Simulation summary

Formula & System & Method & Remark & Result \\
\hline
Si3N4/GaN(1-100) interface with a nearby nitrogen vacancy & distance from interface 2 into GaN = 6.3 Å, 4 bonds to Ga & HISS & one site in one model; the same calculation in HSE06 missed its lab check & ε(+1/0) − E_VBM, GaN 3.51 eV; ε(0/-1) − E_VBM, GaN 3.60 eV \\
a Ga vacancy with added H near the interface of Al2O3 on GaN(0001) & 3.4 Å into the GaN from interface 1, the Ga face, (0001), of GaN against Al2O3 & TASK & one site in one model; the defect moves or rebonds away from this site; includes a wider rearrangement of the stack; the same calculation in HSE06 missed its lab check & ε(+4/+3) − E_VBM, GaN 0.20 eV; ε(+3/-1) − E_VBM, GaN 0.97 eV \\